Simulation summary

With SevenNet-0 (machine-learned potential), we obtain for a (10-10) slab of hexagonal AgAl3Ta2 [No. 194] (13.4 Å film) a surface energy γ of 1.55 J m⁻².
With PET-OMAD-S (machine-learned potential), we obtain for a (010) slab of monoclinic ordered In0.5Ga0.5S [No. 11] (7.3 Å film) a surface energy γ of 0.27 J m⁻².
With PET-OMAD-S (machine-learned potential), we obtain for a (001) slab of tetragonal NbSbZr [No. 139] (22.3 Å film) a surface energy γ of 0.92 J m⁻².
With DFT-PBEsol, we obtain for the (110) surface of MgTiIrGa [F-43m] (19.7 Å film) a surface energy γ of 1.81 J m⁻².